Computed values

We ran DD-PBE0 on HSE06 geometries on the complex formed by a Mg substitutional on Ti and a H interstitial (Mg_Ti–H_i) in rutile titanium dioxide (charge 0, spin 1/2, about C1 symmetry, nucleus: O with 1 Mg at 2.09 Å and 2 Ti at 2.09 Å, with the most spin) (remark: this charge is never the stable one) and found that its isotropic hyperfine parameter a for ¹⁷O is -39.2 MHz, its anisotropic ¹⁷O hyperfine coupling constant b (A∥ = a + 2b) is -123 MHz, its electric quadrupole interaction constant eQV_zz/h of O-17 is -13.9 MHz and its ∫(ρ↑ − ρ↓) dV over the atom's Voronoi cell is 0.838 electrons. When the complex formed by a Si substitutional on Hf and a Ti substitutional on Hf (Si_Hf–Ti_Hf) in o-hafnia in Pca2_1, No. 29 (charge +1, spin 1/2, about C1 symmetry, nucleus: O with 1 Si at 1.86 Å and 2 Hf at 2.08 to 2.21 Å, 2.27 Å from the atom with the most spin) is calculated with r²SCAN on HSE06 geometries (remark: a lower, rearranged state exists; the electron may be partly the host's own; in a test radical the isotropic part was over 25% off the all-electron value), the isotropic hyperfine parameter a for ¹⁷O is -51.4 MHz and the anisotropic ¹⁷O hyperfine coupling constant b (A∥ = a + 2b) is -39.6 MHz. We ran HSE06 hybrid DFT on a Mn substitutional on Zr (Mn_Zr) in monoclinic zirconium dioxide in P2_1/c, No. 14 (charge 0, spin 3/2, about C1 symmetry, nucleus: O with 1 Mn at 1.84 Å and 2 Zr at 2.10 to 2.18 Å, 1.84 Å from the atom with the most spin) and found that its isotropic hyperfine parameter a for ¹⁷O is 1.02 MHz, its anisotropic ¹⁷O hyperfine coupling constant b (A∥ = a + 2b) is 4.90 MHz, its electric quadrupole interaction constant eQV_zz/h of O-17 is -4.88 MHz, its nuclear quadrupole coupling asymmetry η is 0.31, its ∫(ρ↑ − ρ↓) dV over the atom's Voronoi cell is 0.011 electrons and its net s-electron spin within the atom's projector augmented-wave sphere is -0.001 electrons. When the complex formed by a Cl substitutional on O and a Fe substitutional on Ga (Cl_O–Fe_Ga) in monoclinic gallium(III) oxide (charge +1, spin 5/2, on the O site with 3 Ga at a mean 1.91 Å and the Ga site with 6 O at a mean 2.00 Å, about C1 symmetry, nucleus: O with 2 Ga at 1.84 to 1.95 Å and 1 Fe at 1.95 Å, 1.95 Å from the atom with the most spin) is calculated with PBEsol on HSE06 geometries, the isotropic hyperfine parameter a for ¹⁷O is -14.7 MHz, the anisotropic ¹⁷O hyperfine coupling constant b (A∥ = a + 2b) is -2.28 MHz, the electric quadrupole interaction constant eQV_zz/h of O-17 is 4.09 MHz and the ∫(ρ↑ − ρ↓) dV over the atom's Voronoi cell is 0.190 electrons. We ran PBEsol on HSE06 geometries on a Tc substitutional on Mg (Tc_Mg) in periclase (magnesium oxide) (charge +1, spin 1, about D4h symmetry, nucleus: O with 1 Tc at 2.12 Å and 5 Mg at 2.12 Å, 2.12 Å from the atom with the most spin, mean of 4 alike) and found that its isotropic hyperfine parameter a for ¹⁷O is 0.04 MHz, its anisotropic ¹⁷O hyperfine coupling constant b (A∥ = a + 2b) is -3.48 MHz, its electric quadrupole interaction constant eQV_zz/h of O-17 is -2.87 MHz and its ∫(ρ↑ − ρ↓) dV over the atom's Voronoi cell is 0.042 electrons. When the complex formed by an Al substitutional on Hf and a W substitutional on Hf (Al_Hf–W_Hf) in ordered Hf0.5Zr0.5O2 in Pc, No. 7 (polar orthorhombic phase, Hf and Zr in alternate (001) planes, charge -1, spin 1, about C1 symmetry, nucleus: O with 1 W at 2.06 Å, 1 Hf at 2.13 Å and 1 Zr at 2.14 Å, 2.06 Å from the atom with the most spin) is calculated with r²SCAN on HSE06 geometries (remark: in a test radical the isotropic part was over 25% off the all-electron value), the isotropic hyperfine parameter a for ¹⁷O is -1.92 MHz and the anisotropic ¹⁷O hyperfine coupling constant b (A∥ = a + 2b) is 2.04 MHz. When Ga on Al's site next to a vacancy of Al in θ-Al2O3 in C2/m (charge -2, spin 1/2, on the Al site with 4 O at a mean 1.77 Å and the Al site with 4 O at a mean 1.77 Å, about C1 symmetry, nucleus: O with 4 Al at 1.80 to 2.04 Å, 2.6 Å from the atom with the most spin) is calculated with DD-PBE0 on HSE06 geometries, the isotropic hyperfine parameter a for ¹⁷O is -8.06 MHz, the anisotropic ¹⁷O hyperfine coupling constant b (A∥ = a + 2b) is -5.39 MHz, the electric quadrupole interaction constant eQV_zz/h of O-17 is -0.96 MHz and the ∫(ρ↑ − ρ↓) dV over the atom's Voronoi cell is 0.027 electrons. When the complex formed by a N substitutional on O and a Ti substitutional on In (N_O–Ti_In) in c-indium(III) oxide (charge +3, spin 1/2, on the In site with 6 O at a mean 2.19 Å, about C1 symmetry, nucleus: O with 4 In at 2.11 to 2.27 Å, 3.41 Å from the atom with the most spin) is calculated with HSE06 hybrid DFT, the isotropic hyperfine parameter a for ¹⁷O is -2.74 MHz, the anisotropic ¹⁷O hyperfine coupling constant b (A∥ = a + 2b) is -2.35 MHz, the electric quadrupole interaction constant eQV_zz/h of O-17 is 1.96 MHz, the nuclear quadrupole coupling asymmetry η is 0.56, the ∫(ρ↑ − ρ↓) dV over the atom's Voronoi cell is 0.013 electrons and the p-projected spin magnetization within the atom's PAW sphere is 0.011 electrons. When the complex formed by an Al substitutional on Sn and a Ta substitutional on Sn (Al_Sn–Ta_Sn) in rutile tin dioxide in P4_2/mnm, No. 136 (charge +1, spin 1/2, about Cs symmetry, nucleus: O with 1 Al at 1.93 Å and 2 Sn at 2.10 Å, 2.7 Å from the atom with the most spin, mean of 2 alike) is calculated with HSE06 hybrid DFT, the isotropic hyperfine parameter a for ¹⁷O is -7.09 MHz, the anisotropic ¹⁷O hyperfine coupling constant b (A∥ = a + 2b) is -7.83 MHz, the electric quadrupole interaction constant eQV_zz/h of O-17 is 5.99 MHz, the nuclear quadrupole coupling asymmetry η is 0.09, the ∫(ρ↑ − ρ↓) dV over the atom's Voronoi cell is 0.043 electrons and the net s-electron spin within the atom's projector augmented-wave sphere is 0.001 electrons. When interstitial H next to interstitial H in alpha-quartz GeO2 in P3121 (charge +1, spin 1/2, about C1 symmetry, nucleus: O with 1 H at 0.98 Å and 2 Ge at 1.85 to 1.99 Å, 1.99 Å from the atom with the most spin) is calculated with HSE06 hybrid DFT (remark: this charge is never the stable one), the isotropic hyperfine parameter a for ¹⁷O is -44.9 MHz, the anisotropic ¹⁷O hyperfine coupling constant b (A∥ = a + 2b) is -4.18 MHz, the electric quadrupole interaction constant eQV_zz/h of O-17 is 8.55 MHz, the nuclear quadrupole coupling asymmetry η is 0.34, the ∫(ρ↑ − ρ↓) dV over the atom's Voronoi cell is 0.026 electrons and the net s-electron spin within the atom's projector augmented-wave sphere is 0.005 electrons. When a Pd substitutional on Zn (Pd_Zn) in wurtzite zinc oxide in P6_3mc, No. 186 (charge +1, spin 3/2, about C3v symmetry, nucleus: O with 4 Zn at 1.96 to 1.97 Å, 5.0 Å from the atom with the most spin, mean of 3 alike) is calculated with r²SCAN on HSE06 geometries (remark: in a test radical the isotropic part was over 25% off the all-electron value), the isotropic hyperfine parameter a for ¹⁷O is -0.96 MHz and the anisotropic ¹⁷O hyperfine coupling constant b (A∥ = a + 2b) is -0.57 MHz. When the complex formed by a H interstitial and an O self-interstitial (H_i–O_i) in bixbyite yttria (charge 0, spin 1/2, about C1 symmetry, nucleus: O with 1 O at 2.23 Å and 4 Y at 2.25 to 2.47 Å, part of the defect and with the most spin) is calculated with HSE06 hybrid DFT (remark: this charge is never the stable one), the isotropic hyperfine parameter a for ¹⁷O is -53.0 MHz, the anisotropic ¹⁷O hyperfine coupling constant b (A∥ = a + 2b) is -95.8 MHz, the electric quadrupole interaction constant eQV_zz/h of O-17 is -11.5 MHz, the nuclear quadrupole coupling asymmetry η is 0.09, the ∫(ρ↑ − ρ↓) dV over the atom's Voronoi cell is 0.613 electrons and the net s-electron spin within the atom's projector augmented-wave sphere is 0.011 electrons. We ran r²SCAN on HSE06 geometries on the complex formed by a Ga substitutional on Si and a Cu interstitial (Ga_Si–Cu_i) in α-quartz silica in P3_221, No. 154 (charge -1, spin 1/2, about C1 symmetry, nucleus: O with 2 Si at 1.61 to 1.69 Å, 2.77 Å from the atom with the most spin) (remark: this charge is never the stable one; in a test radical the isotropic part was over 25% off the all-electron value) and found that its isotropic hyperfine parameter a for ¹⁷O is -90.0 MHz and its anisotropic ¹⁷O hyperfine coupling constant b (A∥ = a + 2b) is -17.7 MHz. We ran r²SCAN on HSE06 geometries on a vacancy of Si in HfSiO4 in I41/amd (charge +2, spin 2, about Cs symmetry, nucleus: O with 1 Si at 1.63 Å and 2 Hf at 2.13 to 2.32 Å, 2.2 Å from the atom with the most spin) (remark: a lower, rearranged state exists; the state is in doubt; in a test radical the isotropic part was over 25% off the all-electron value) and found that its isotropic hyperfine parameter a for ¹⁷O is -21.6 MHz and its anisotropic ¹⁷O hyperfine coupling constant b (A∥ = a + 2b) is -4.81 MHz.